MnCoPtAl (F$\bar{4}$3m), pair: Co Pt | a learned potential | cost of the cheapest exchange of two atoms by a learned potential, in cells that it relaxed and DFT didn't 0.32 eV | height of the lowest other order in the smallest cells, or in any if it lies clearly below the crystal, by a learned potential, in cells that it relaxed and DFT didn't 14 meV per atom
Ba₂FeSnO₆ (I4mm, #107), pair: Fe Sn | a learned potential | cost of the cheapest exchange of two atoms by a learned potential, in cells that it relaxed and DFT didn't -0.59 eV | height of the lowest other order in the smallest cells, or in any if it lies clearly below the crystal, by a learned potential, in cells that it relaxed and DFT didn't -26 meV per atom